Fe(C$_{2}$H$_{8}$NO)$_{2}$(OH)$_{2}$(H$_{2}$O)$_{2}$³⁺ (aq), octahedral, sextet, ligand bound by 2 alcohol OH, protonated at amine N ×2 and coordinated alcohol O ×2; ligand, in any protonation state: ethanolamine
functional: ωB97M-V/SMD//B3LYP-D4 with no outer waters
lowest Wiberg bond order from Fe to the ligand's alcohol OH: 0.14
highest Wiberg bond order from Fe to the ligand's alcohol OH: 0.20
lowest Fe–OH Wiberg bond index: 0.53
maximum Fe–OH Wiberg bond index: 0.54
lowest Fe–OH2 Wiberg bond index: 0.16
maximum Fe–OH₂ Wiberg bond index: 0.20